Compound & Symmetry & System & Theory & Remark & Result \\
\hline
TiPd$_{2}$ & I4/mmm & $\mathrm{As_{Pd}}$, 1 of 18 replaced & DFT-r2SCAN & - & average DOS within approximately ±0.4 eV of the Fermi level 0.508 states/eV per atom \\
Pd$_{3}$Ge$_{4}$ & R$\bar{3}$m & $\mathrm{Cd_{Pd}}$ (next to 7 Ge and 1 Pd), 1 of 12 replaced & DFT-HSE06 & - & average DOS within approximately ±0.4 eV of the Fermi level 0.321 states/eV per atom \\
MgV$_{2}$O$_{4}$ & R3m & $\mathrm{Al_{Mg}}$ (4-fold site), 1 of 4 replaced & DFT-r2SCAN & - & average DOS within approximately ±0.4 eV of the Fermi level 0.342 states/eV per atom; electron spin polarization in an energy window around E$_{F}$ 99.97 %; total magnetic moment per cell 17 μ_B; largest single-site spin moment (m$_{max}$) 1.808 μ_B \\
Ba3Fe2InO9 & P-3m1 & - & DFT-r2SCAN & - & average DOS within approximately ±0.4 eV of the Fermi level 0.153 states/eV per atom; electron spin polarization in an energy window around E$_{F}$ 52.43 %; largest single-site spin moment (m$_{max}$) 3.027 μ_B \\
Cu$_{7}$In$_{6}$ & R$\bar{3}$m & $\mathrm{Zn_{In}}$ (16-fold site), 1 of 24 replaced & DFT-PBEsol & - & average DOS within approximately ±0.4 eV of the Fermi level 0.332 states/eV per atom \\
Fe$_{7}$GaN$_{2}$ & Fm$\bar{3}$m & $\mathrm{O_{N}}$, 1 of 8 replaced & DFT-r2SCAN & - & average DOS within approximately ±0.4 eV of the Fermi level 0.693 states/eV per atom; electron spin polarization in an energy window around E$_{F}$ -70.33 %; total magnetic moment per cell 67.24 μ_B; largest single-site spin moment (m$_{max}$) 3.080 μ_B \\
Al2PAs & P-6m2 & S substituting for As, 1 in 9 & r²SCAN+SOC & doubtful & average DOS within approximately ±0.4 eV of the Fermi level 0.088 states/eV per atom \\
La$_{2}$Zn$_{3}$Al$_{6}$ & P31m & - & DFT-PBEsol & - & average DOS within approximately ±0.4 eV of the Fermi level 0.307 states/eV per atom \\
Pd9Sn2Bi & P4/mmm & Al substituting for Sn, 1 in 4 & AM05 & doubtful: the average over energy may be far from the value at the Fermi level itself, and can even change the other way & average DOS within approximately ±0.4 eV of the Fermi level 0.327 states/eV per atom \\
Ba$_{2}$CaPt$_{7}$B$_{2}$ & C2/m & neutral $\mathrm{Pt_{i}}$, 36-atom host supercell & r²SCAN+SOC & - & average DOS within approximately ±0.4 eV of the Fermi level 0.281 states/eV per atom \\
YAgIn$_{5}$ & P4/mmm & - & r²SCAN-L & - & average DOS within approximately ±0.4 eV of the Fermi level 0.420 states/eV per atom \\
Mg$_{2}$TiIr$_{5}$B$_{2}$ & P4/mbm & $\mathrm{Ag_{Ir}}$ (4-fold site), 1 of 20 replaced & r²SCAN+SOC & - & average DOS within approximately ±0.4 eV of the Fermi level 0.194 states/eV per atom \\
Pd$_{12}$Au$_{3}$Bi & P4/mmm & neutral $\mathrm{V_{Au}}$ (site 2 of 2), 32-atom host supercell & DFT-PBEsol & - & average DOS within approximately ±0.4 eV of the Fermi level 1.098 states/eV per atom \\
MgScSe$_{2}$ & P$\bar{3}$m1 & $\mathrm{S_{Se}}$ (next to 3 Mg and 3 Sc), 1 of 18 replaced & rMS-RPBEl & - & average DOS within approximately ±0.4 eV of the Fermi level 0.342 states/eV per atom \\
Zr$_{3}$Pd$_{4}$ & R$\bar{3}$ & $\mathrm{Zn_{Pd}}$ (site 2 of 3), 1 of 16 replaced & rev-vdW-DF2 & - & average DOS within approximately ±0.4 eV of the Fermi level 0.803 states/eV per atom \\
Li$_{3}$MgO & R$\bar{3}$m & - & LDA (VWN) & - & average DOS within approximately ±0.4 eV of the Fermi level 0.410 states/eV per atom \\
Hf3Ta2S2Se8 & P1 & - & r²SCAN+D3(BJ) & - & average DOS within approximately ±0.4 eV of the Fermi level 0.282 states/eV per atom \\
LaPdGeP & P4/nmm & neutral La vacancy, 32-atom cell & DFT-r2SCAN & - & average DOS within approximately ±0.4 eV of the Fermi level 0.483 states/eV per atom \\
A15 Cr$_{3}$Ir & - & $\mathrm{Ga_{Ir}}$, 1 of 8 replaced & r²SCAN-L & - & average DOS within approximately ±0.4 eV of the Fermi level 1.304 states/eV per atom \\
FeCo4NiPd2 & Cm & - & DFT-PBEsol & - & average DOS within approximately ±0.4 eV of the Fermi level 1.060 states/eV per atom; electron spin polarization in an energy window around E$_{F}$ -65.76 %; largest single-site spin moment (m$_{max}$) 2.753 μ_B; mixing enthalpy with respect to Pm FeCo$_{4}$Pd$_{3}$ and Pm FeCo$_{4}$Ni$_{3}$ 13.77 meV per atom \\
Ca$_{2}$SnBiO$_{6}$ & R3 & neutral $\mathrm{Ca_{i}}$, 30-atom host supercell & SCAN+rVV10 & doubtful: the average over energy may be far from the value at the Fermi level itself, and can even change the other way & average DOS within approximately ±0.4 eV of the Fermi level 0.092 states/eV per atom \\
CaCu$_{4}$In$_{8}$ & C2/m & neutral $\mathrm{Ca_{In}}$ (10-fold site), 26-atom host supercell & DFT (LDA) & - & average DOS within approximately ±0.4 eV of the Fermi level 0.342 states/eV per atom \\
TiMoSn & I4/mmm & neutral $\mathrm{V_{Sn}}$, 30-atom host supercell & DFT-HSE06 & - & average DOS within approximately ±0.4 eV of the Fermi level 0.563 states/eV per atom \\
HfNbPt$_{14}$ & Cmmm & - & DFT-r2SCAN & - & average DOS within approximately ±0.4 eV of the Fermi level 0.825 states/eV per atom; mixing enthalpy with respect to I4/mmm HfPt$_{7}$ and I4/mmm NbPt$_{7}$ -0.390 meV per atom \\
ReAl12 & Im-3 & - & HSE12s & - & average DOS within approximately ±0.4 eV of the Fermi level 0.201 states/eV per atom \\
A15 Cr$_{3}$Ge & - & - & SCAN+rVV10 & - & average DOS within approximately ±0.4 eV of the Fermi level 0.724 states/eV per atom \\
Hf$_{3}$ZrTi$_{2}$N$_{6}$ & P1 & neutral $\mathrm{V_{N}}$ (next to 2 Hf, 2 Ti and 2 Zr), 36-atom host supercell & DFT-PBEsol & - & average DOS within approximately ±0.4 eV of the Fermi level 0.377 states/eV per atom \\
Co$_{6}$Ga$_{5}$Ge & Cmmm & neutral $\mathrm{V_{Co}}$ (next to 6 Co, 6 Ga and 2 Ge), 36-atom host supercell & DFT-PBEsol & - & average DOS within approximately ±0.4 eV of the Fermi level 0.588 states/eV per atom; electron spin polarization in an energy window around E$_{F}$ 4.23 %; total magnetic moment per cell 1.576 μ_B; largest single-site spin moment (m$_{max}$) 0.427 μ_B \\
Pd6Sn2Te & P-62m & neutral Pd-on-Sn antisite, 27-atom cell & r²SCAN-L & - & average DOS within approximately ±0.4 eV of the Fermi level 0.370 states/eV per atom \\
SrMg2YAu4 & R-3m & - & optB88-vdW & - & average DOS within approximately ±0.4 eV of the Fermi level 0.496 states/eV per atom \\
MnGa$_{5}$ & I4/mcm & - & DFT-r2SCAN & - & average DOS within approximately ±0.4 eV of the Fermi level 0.435 states/eV per atom; electron spin polarization in an energy window around E$_{F}$ -47.46 %; largest single-site spin moment (m$_{max}$) 2.856 μ_B \\
TaW6Mo & Cmmm & Pb substituting for Mo, 1 in 4 & DFT-r2SCAN & - & average DOS within approximately ±0.4 eV of the Fermi level 0.426 states/eV per atom \\